Calculated properties

formula & symmetry & system & method & remark & result \\
\hline
Hf2In2N & R-3m & - & r2SCAN meta-GGA & - & resistivity times mean free path, ρλ (along c) 18.81 10⁻¹⁶ Ω m² \\
Ti3VC2Sn2 & P3m1 & - & HSE12 & - & density of states within about 0.2 eV of the Fermi level 0.363 states/eV per atom \\
Cs3RbNa2Sb2 & P3m1 & - & r2SCAN meta-GGA & - & lowest optical phonon at the zone centre (negative if imaginary) 31.40 cm⁻¹ \\
Ta2NbV3C3 & No. 156 & - & DFT-LDA & doubtful: the average over energy may be far from the value at the Fermi level itself, and can even change the other way & density of states within about 0.2 eV of the Fermi level 0.467 states/eV per atom \\
As4O7 & P-1 & - & r²SCAN+D3(BJ) & without LO-TO splitting & highest zone-center phonon 845 cm-1 \\
NiCu2Pt & P4/mmm & - & DFT-LDA & - & density of states within about 0.2 eV of the Fermi level 1.306 states/eV per atom; mean Fermi velocity 2.638 10⁵ m/s \\
ZrNiCu & No. 107 & on the lattice of TiNiCu & DFT (PBEsol) & - & density of states within about 0.2 eV of the Fermi level 0.462 states/eV per atom; mean Fermi velocity 4.569 10⁵ m/s \\
ZrTi2Pt3Si3 & P3m1 & - & DFT-LDA & - & computed band gap 1.01 eV \\
Cs2Li2SeTe & No. 99 & - & MVS & - & hole mass (harmonic mean over directions) 0.916 m_e \\
Ti3Co2PtGe3 & No. 155 & - & r2SCAN meta-GGA & - & volume 14.3 Å³/atom \\
Ta3Nb4 & I4/mmm & -1.6% biaxial strain in the (001) plane & MS-B86bl & - & volume 17.6 Å³/atom \\
Ca2Pd3Al & No. 166 & - & r2SCAN meta-GGA & - & volume 18.9 Å³/atom \\
TiNi2P2 & No. 139 & on the lattice of ScNi2P2 & DFT (PBEsol) & - & resistivity times mean free path, ρλ (along c) 27.00 10⁻¹⁶ Ω m² \\
TaV2MoS6 & No. 146 & at 5 GPa & DFT (PBEsol) & - & lowest optical phonon at the zone centre (negative if imaginary) 106.4 cm⁻¹ \\
Ba2Sr2Zn & No. 123 & - & r2SCAN meta-GGA & - & resistivity times mean free path, ρλ (along c) 26.24 10⁻¹⁶ Ω m² \\
SrBa2PbTeSe3 & No. 6 & - & optB88-vdW & - & hole mass (harmonic mean over directions) 0.533 m_e; shear modulus (Hill average) 22.76 GPa; Young's modulus (Hill average) 57.18 GPa; Poisson's ratio (Hill average) 0.256; longitudinal speed of sound in a polycrystal 3.574 km/s \\